A neutral Pb vacancy (site 2 of 2) in Pb3ZrTi2O9 (Pmm2) (30-atom cell, from the pure elements) was studied in LAK (remark: doubtful: it includes the strain energy of another functional's geometry), where its formation energy equals 4.70 eV. Within SevenNet-l3i5 (machine-learned potential), RuCo2 (P-3m1) (remark: not the ground state) is found to have a cell volume per atom of 12.1 Å3/atom.